{"compound": "monoclinic ordered Si1.5Ge0.5C3", "space_group": "#8", "method": "vdW-DF3-opt2", "mean electron effective mass [electron masses]": 0.48}
{"compound": "cubic TiAuGa", "space_group": "#216", "system": "(001) plane strained biaxially by -2.4%", "method": "HSE06", "calculated smallest direct gap [eV]": 1.176}
{"compound": "rhombohedral BaSrSbCl", "space_group": "#160", "method": "PBEsol", "bulk modulus [GPa]": 23}
{"compound": "Sn2S3Se", "space_group": "P-1", "method": "HSE06+D3(BJ)", "calculated smallest direct gap [eV]": 1.567}